compound  symmetry  case  theory  result
ZrTi4Mn  P-1  -  r²SCAN+rVV10  DOS within ~0.4 eV of EF 0.875 states/eV per atom
Ti3AuN2  P63/mmc  -  HISS+SOC  DOS within ~0.4 eV of EF 0.399 states/eV per atom
PNbO4  I4_1/a, #88  -  DFT-r2SCAN  DOS within ~0.4 eV of EF 0.387 states/eV per atom
Nd2Ir3Pt  R-3m  -  LDA+U  DOS within ~0.4 eV of EF 0.667 states/eV per atom; spin polarization P close to the Fermi level 6.51 %; highest spin moment of any atom 3.042 μ_B
ordered Zr2Fe2Al0.5Ga0.5  C2/m, #12  -  DFT-r2SCAN  DOS within ~0.4 eV of EF 0.739 states/eV per atom; maximum zone-centre vibrational frequency of the computational cell 339.7 1/cm; E_mix (ref. Zr2Fe2Al and Zr2Fe2Ga, both Immm) -0.561 meV per atom
V3Zn6Al2Ga  C2/m, #12  -  r²SCAN+SOC  DOS within ~0.4 eV of EF 0.332 states/eV per atom; E_mix (ref. VZn2Ga and VZn2Al, both P4/mmm) 0.795 meV per atom
NbSn3S8  P-3m1  at 0.5 GPa  DFT (LDA)  DOS within ~0.4 eV of EF 0.311 states/eV per atom
L12 titanium trialuminide  Pm-3m, #221  -  SCAN  DOS within ~0.4 eV of EF 0.530 states/eV per atom